DFT results

Compound; Space group; System; Theory; Remark; Result
tetragonal BaFe2PbO6; P4/mmm; -; PET-OMat-S (machine-learned potential); -; "GH 69.16 GPa; aggregate Young's modulus Y (VRH) 174.7 GPa; C11 184.6 GPa; C12 92.44 GPa; C13 88.83 GPa; C33 194.4 GPa"
GeSn4S5; I4/mmm; -; SevenNet-l3i5 (machine-learned potential); -; average volume per atom 24 A^3/atom
monoclinic Pb5Sn5S6Te4; Cm; (100)-plane biaxial strain: +2.4%; PET-OMAD-S (machine-learned potential); -; "strain energy 9.303 meV per atom; average in-plane stress (tensile positive) 2.062 GPa"
tetragonal RuCuAl2; P4mm; -; GGA-PBEsol; -; N(E) within ~0.4 eV of EF 0.326 states/eV per atom
monoclinic Sn3SiO8; C2/m; -; r2SCAN meta-GGA; -; "cell parameter a 9.118 angstrom; b 6.165 angstrom; c-axis lattice parameter 4.668 angstrom; calculated density 6.482 g/cm^3; mean nearest-neighbor separation 1.899 angstrom; conventional unit cell angle β 90.08 deg"
tetragonal SrLaGaO4 (strontium lanthanum gallate); I4mm; -; HSE06@PBE; -; calculated bandgap energy 5.2 eV
trigonal Co5Ag6Cu; P3m1; (10-10)-plane biaxial strain: -3.6%; EAM (force field); -; average volume per atom 14 A^3/atom
rhombohedral Sb2Te3 (antimony(III) telluride); R-3m; pressure: 4 GPa; PBE+D3; -; min. optical phonon freq. at Γ (imag. as negative) 63.48 cm-1
SbAlNP; P3m1; on the lattice of GaAlNP; LDA+SOC; -; N(E) within ~0.2 eV of EF 0.179 states/eV per atom
HfZrTaSe6; -; isolated sheet, both in-plane lattice constants changed by +0.75%; GGA-PBE; -; electron work function 5.0 eV
PbCdTe2; Pmn21; -; PET-MAD-S 1.6 (machine-learned potential); doubtful: it relaxed to a cell whose proportions differ from the given one's by over 8%; average volume per atom 36 A^3/atom
Ba2TiSnO6; Fm-3m; +0.75% biaxial strain in the (110) plane; GGA-PBE; without LO-TO splitting; highest phonon wavenumber at q = 0 (without LO–TO splitting) 704 cm-1